First-principles data

a single W adatom on Cu(100) with Al in a quarter of its top layer / r2SCAN+rVV10 (remark: the adatom is metastable, as it's lower once it enters or rearranges the surface; functionals disagree on its spin; the added element's arrangement is assumed) / energy change upon incorporation by exchange with a surface atom -1.670 eV
isolated W adatom on W(110) with 0.25 ML of In substituted into the surface layer / r2SCAN+rVV10 (remark: the adatom is metastable, as it's lower once it enters or rearranges the surface; the added element's arrangement is assumed) / energy change upon incorporation by exchange with a surface atom -1.787 eV
a single Ru adatom on Ta(110) with Al in a quarter of its top layer / r2SCAN+rVV10 (remark: the added element's arrangement is assumed) / energy change upon incorporation by exchange with a surface atom -0.684 eV
isolated Ru adatom on Mo(110) with 25% Cu in the top layer / r2SCAN+rVV10 (remark: the added element's arrangement is assumed) / energy change upon incorporation by exchange with a surface atom -0.597 eV